DFT results

| Formula | System | Theory | Remark | Result |
|---|---|---|---|---|
| bixbyite Y2O3(111) fluorinated with 3.1 bridging F per nm² | recoil ejection of O from the surface, kick along the outward normal to the O atom, which has 3 O-Y bonds to the surface and lies 0.55 Å below the highest atom, 1.94 nm² cell at 0 K | PBEsol on r2SCAN geometries | not checked against measurements | rigid dissociation energy for loss of neutral O (no atoms relaxed) 9.94 eV |
| Si(100)-(2×1) surface with one OH and one H per dimer (all OH on one side of the dimer row) after substitution of F for OH at 0.8 sites/nm² | recoil ejection of SiF from the surface, kick along the outward normal to the group SiF as a whole, which has 3 Si-Si bonds to the surface and whose Si lies 2.11 Å below the highest atom, 1.18 nm² cell at 0 K | PBEsol on r2SCAN geometries | the same calculation in r2SCAN missed its lab check on differences between elements' cohesive energies | rigid separation energy of neutral SiF from the surface (no atoms relaxed) 6.37 eV |
| monolayer of MoS2, then modified (added O: 11.5 per nm²) | recoil ejection of SO2 from the surface, kick along the outward normal to the group SO2 as a whole, which has 2 S-O bonds to the surface and whose S lies 3.55 Å below the highest atom, 1.40 nm² cell at 0 K | PBEsol on r2SCAN geometries | not checked against measurements | rigid separation energy of neutral SO2 from the surface (no atoms relaxed) 4.78 eV |
| pristine platinum (111) surface | recoil ejection of Pt from the surface, kick 25° from the outward normal at a random open azimuth to the Pt atom, which has 9 Pt-Pt bonds to the surface and is outermost, 0.80 nm² cell at 0 K | RPBE on r2SCAN geometries | the same calculation in r2SCAN missed its lab check on differences between elements' cohesive energies | rigid dissociation energy for loss of neutral Pt (no atoms relaxed) 5.87 eV |
| non-crystalline SiO2 with Si-CH3 groups at 4.1 per nm² | recoil ejection of Si(CH3) from the surface, kick along the outward normal to the group Si(CH3) as a whole, which has 3 Si-O bonds to the surface and whose Si lies 2.25 Å below the highest atom, 1.45 nm² cell at 0 K | RPBE on r2SCAN geometries | not checked against measurements; a learned potential made the glass | rigid separation energy of neutral Si(CH3) from the surface (no atoms relaxed) 13.93 eV |
| Si0.5Ge0.5(100)-(2×1), with one H on each dimer atom, then modified (added HCl: 1.6 per nm²) | recoil ejection of H from the surface, kick along the outward normal to the H atom, which has 1 H-Ge bond to the surface and lies 0.49 Å below the highest atom, 1.22 nm² cell at 0 K | r2SCAN+rVV10 on r2SCAN geometries | not checked against measurements | rigid dissociation energy for loss of neutral H (no atoms relaxed) 3.19 eV |
| initially clean Al(111) surface with H at a coverage of 14.5 × 10¹⁴ cm⁻² | recoil ejection of AlH from the surface, kick along the outward normal to the group AlH as a whole, which has 3 Al-H bonds to the surface and whose Al lies 1.58 Å below the highest atom, 0.83 nm² cell at 0 K | r2SCAN | this method missed its lab check on differences between elements' cohesive energies | rigid separation energy of neutral AlH from the surface (no atoms relaxed) 4.91 eV |
| Mo(110), with half a layer of O in threefold hollows (2×1), then modified (added Cl: 3.6 per nm²) | recoil ejection of Cl from the surface, kick along the outward normal to the Cl atom, which has 3 Cl-Mo bonds to the surface and is outermost, 1.12 nm² cell at 0 K | r2SCAN+rVV10 on r2SCAN geometries | the same calculation in r2SCAN missed its lab check on differences between elements' cohesive energies | rigid dissociation energy for loss of neutral Cl (no atoms relaxed) 4.28 eV |
| initially bare Cu(100), then modified (added Cl: 7.9 per nm²) | recoil ejection of Cl from the surface, kick along the outward normal to the Cl atom, which has 4 Cl-Cu bonds to the surface and is outermost, 1.01 nm² cell at 0 K | RPBE on r2SCAN geometries | the same calculation in r2SCAN missed its lab check on differences between elements' cohesive energies | rigid dissociation energy for loss of neutral Cl (no atoms relaxed) 2.56 eV |
| m-HfO2(001), bare and reconstructed, then with O replaced by 2 F at 0.9 per nm² | recoil ejection of F from the surface, kick along the outward normal to the F atom, which has 2 F-Hf bonds to the surface and is outermost, 1.06 nm² cell at 0 K | HSE06 on r2SCAN geometries | not checked against measurements | rigid dissociation energy for loss of neutral F (no atoms relaxed) 7.16 eV |
| pristine (110) facet of InP | recoil ejection of P from the surface, kick 50° from the outward normal at a random open azimuth to the P atom, which has 3 P-In bonds to the surface and lies 0.01 Å below the highest atom, 1.47 nm² cell at 0 K | RPBE on r2SCAN geometries | not checked against measurements | rigid dissociation energy for loss of neutral P (no atoms relaxed) 4.83 eV |
| Ge(100)-(2×1), with one H on each dimer atom | recoil ejection of H from the surface, kick 25° from the outward normal at a random open azimuth to the H atom, which has 1 H-Ge bond to the surface and is outermost, 1.28 nm² cell at 0 K | r2SCAN | this method missed its lab check on differences between elements' cohesive energies | rigid dissociation energy for loss of neutral H (no atoms relaxed) 3.16 eV |
| fluorinated anatase TiO2(001), with 4.7 terminal F per nm² | recoil ejection of O from the surface, kick along the outward normal to the O atom, which has 2 O-Ti bonds to the surface and lies 0.91 Å below the highest atom, 1.28 nm² cell at 0 K | PBEsol on r2SCAN geometries | not checked against measurements | rigid dissociation energy for loss of neutral O (no atoms relaxed) 9.29 eV |
| surface of amorphous InGaZnO4, initially bare, with 6.0 HBr per nm² added | recoil ejection of Br from the surface, kick along the outward normal to the Br atom, which has 1 Br-Zn bond to the surface and is outermost, 1.16 nm² cell at 0 K | r2SCAN | not checked against measurements; a learned potential made the glass | rigid dissociation energy for loss of neutral Br (no atoms relaxed) 4.00 eV |
| bare TiN(111), ending in Ti | recoil ejection of Ti from the surface, kick along the outward normal to the Ti atom, which has 3 Ti-N bonds to the surface and is outermost, 0.93 nm² cell at 0 K | r2SCAN | not checked against measurements; r2SCAN probably overstates the slab's magnetism; the free atom's calculated spin isn't the real one's | rigid dissociation energy for loss of neutral Ti (no atoms relaxed) 6.76 eV |
| MgO(100) after 0.7 per nm² O-to-2 Cl replacements on the bare surface | recoil ejection of Cl from the surface, kick along the outward normal to the Cl atom, which has 2 Cl-Mg bonds to the surface and is outermost, 1.41 nm² cell at 0 K | r2SCAN+rVV10 on r2SCAN geometries | not checked against measurements | rigid dissociation energy for loss of neutral Cl (no atoms relaxed) 5.42 eV |